Computed values

Q: What does WC give for calcite-type scandium orthoborate?
A: The calculated band gap E$_{g}$ is 4.2 eV.

Q: What does HSE06 give for Mg$_{5}$SrTe$_{6}$ (C2/m)?
A: The average distance from the Mg site to its 6 nearest neighbors is 3.005 Å.

Q: What does r2SCAN give for SnPb (R-3m) (under uniaxial strain of -3% in the [1-100] direction)?
A: The lattice constant c is 47.12 Å, the crystallographic density D$_{x}$ is 7.072 g/cm³, the average distance from each atom to its closest neighbor is 2.891 Å, the shortest Sn nearest-neighbour distance is 2.840 Å, the distance from Sn to its farthest first-shell neighbor is 2.925 Å and the mean transverse normal strain is 0.934 %.

Task: estimate the MACE-MPA-0 (machine-learned potential) result for ordered TaW$_{0.5}$Mo$_{0.5}$C$_{2}$ (Pmm2).
Answer: modulus of rigidity (Hill average) 147.3 GPa, Hill Young's modulus E$_{H}$ 389.9 GPa, isotropic Poisson ratio (VRH) 0.324, polycrystalline P-wave velocity 6.538 km s⁻¹, polycrystalline transverse sound velocity 3.338 km s⁻¹ and elastic-constant Debye temperature T$_{D}$ 503.2 K

Q: What does PBEsol give for Nb$_{5}$Cu (Cmmm)?
A: The elastic-constant Debye temperature T$_{D}$ is 310.4 K.

Task: estimate the PBEsol result for AlPd$_{2}$Ta (P4/mmm) (under biaxial strain of +2% in the (001) plane) (remark: without LO-TO splitting).
Answer: maximum zone-center phonon frequency (no LO-TO splitting) 291 cm^-1

Task: estimate the PET-MAD-S 1.6 (machine-learned potential) result for NbCu (P4/mmm).
Answer: average volume per atom 15 Å^3/atom

Q: What does DD-r2SCANH give for MgNa$_{2}$GeSe$_{4}$ (I-4) (under 1 GPa pressure)?
A: The calculated lowest direct bandgap is 3.830 eV.

Q: What does PBEsol give for RbZnAs (P63/mmc)?
A: The average volume per atom is 28 Å^3/atom.

Task: estimate the PBEsol result for ordered Ga$_{0.5}$Al$_{0.5}$N (C2/m) (same cell size and shape as ScAlN$_{2}$).
Answer: calculated lowest direct bandgap 1.890 eV

Q: What does PBEsol give for TaSi (P213)?
A: The intrinsic resistivity at 300 K is 20 micro-ohm cm.

Task: estimate the MN12-SX result for CdPbF6 (R-3).
Answer: calculated band gap E$_{g}$ 3.9 eV

Q: What does optB88-vdW give for InPd$_{2}$Li (Fm-3m)?
A: The lowest optical-branch frequency at the BZ center (negative for an imaginary mode) is 115.2 cm^-1.

Q: What does HSE06 give for ZnCoSr$_{2}$O$_{2}$Se$_{2}$ (P3m1) (under uniaxial strain of -1.5% in the [11-20] direction) (remark: not the ground state; without LO-TO splitting)?
A: The maximum zone-center phonon frequency (no LO-TO splitting) is 630 cm^-1.

Q: What does PBEsol give for SnAg$_{5}$ (P-62m) (under biaxial strain of +1% in the (0001) plane) (remark: without LO-TO splitting)?
A: The maximum zone-center phonon frequency (no LO-TO splitting) is 165 cm^-1.

Task: estimate the r2SCAN+rVV10 result for Cu$_{3}$MnNi$_{4}$ (Fmm2) (remark: doubtful: it includes the strain energy of another functional's geometry).
Answer: enthalpy of formation 0.0 eV atom⁻¹

Q: What does r2SCAN give for LT-zirconium(IV) molybdate (under uniaxial strain of -1% in the [001] direction)?
A: The lowest optical-branch frequency at the BZ center (negative for an imaginary mode) is 30.85 cm^-1, the mean electronic dielectric constant ε$_{∞}$ is 3.469 and the n$_{avg}$ (long-wavelength limit, mean over directions) is 1.863.

Task: estimate the optB86b-vdW result for In2Pb (C2/m).
Answer: density of electronic states g(E) within roughly 0.2 eV on either side of the Fermi level 0.438 states/eV per atom

Q: What does rev-vdW-DF2 give for SnSrAu$_{2}$Cl$_{6}$ (R-3)?
A: The average volume per atom is 29 Å^3/atom.

Task: estimate the r2SCAN result for InScSe$_{2}$ (Amm2) (remark: without LO-TO splitting).
Answer: maximum zone-center phonon frequency (no LO-TO splitting) 218 cm^-1

Q: What does PBEsol give for HfAuZn (P-6m2)?
A: The bulk resistivity × MFP, directional mean is 10.00 10⁻¹⁶ Ω m², the basal-plane resistivity scaling figure of merit (ρ$_{0λ}$) is 19.52 10⁻¹⁶ Ω m², the (ρλ)_c is 5.062 10⁻¹⁶ Ω m², the isotropic Poisson ratio (VRH) is 0.321, the polycrystalline P-wave velocity is 3.930 km s⁻¹ and the polycrystalline transverse sound velocity is 2.017 km s⁻¹.

Task: estimate the SCAN+rVV10 result for ZrScPSe (R3m).
Answer: average volume per atom 20 Å^3/atom

Q: What does PET-OMat-S (machine-learned potential) give for Sn$_{2}$MgPb$_{2}$S$_{5}$ (R-3m)?
A: The average volume per atom is 24 Å^3/atom.

Task: estimate the WC result for PtBaTe (I4$_{1}$md).
Answer: density of electronic states g(E) within roughly 0.2 eV on either side of the Fermi level 0.089 states/eV per atom

Q: What does PBEsol give for CoAuNa$_{2}$O$_{4}$ (Cm) (remark: doubtful: it relaxed to a cell whose proportions differ from the given one's by over 8%)?
A: The enthalpy of formation is -1.0 eV atom⁻¹.

Q: What does r2SCAN give for Ba$_{2}$SeF$_{2}$ (I4/mmm) (remark: doubtful)?
A: The orientationally averaged effective hole mass (harmonic average) is 1.147 mₑ.

Q: What does PBEsol give for PdK$_{2}$Se$_{2}$ (Cmc2$_{1}$)?
A: The average volume per atom is 27 Å^3/atom.

Task: estimate the HSE06 result for ordered Cd$_{0.4}$Hg$_{0.2}$Zn$_{0.4}$Te (R3m).
Answer: CBM effective mass 0.09 mₑ

Task: estimate the r2SCAN result for ordered In$_{0.25}$Ga$_{0.25}$Al$_{0.5}$P (Amm2) (under biaxial strain of +0.5% in the (001) plane).
Answer: strain energy 0.417 meV/atom and ⟨σ$_{∥}$⟩ (tension positive) 0.637 GPa

Q: What does vdW-DF2 give for V$_{2}$MoS$_{4}$Se$_{2}$ (P-3m1) (remark: doubtful)?
A: The enthalpy of formation is -0.8 eV atom⁻¹.

Task: estimate the r2SCAN result for In$_{5}$CuY (P4/mmm).
Answer: enthalpy of formation -0.3 eV atom⁻¹

Task: estimate the HSE06 result for VHf$_{2}$Si$_{2}$Ge (Cmmm).
Answer: average volume per atom 16 Å^3/atom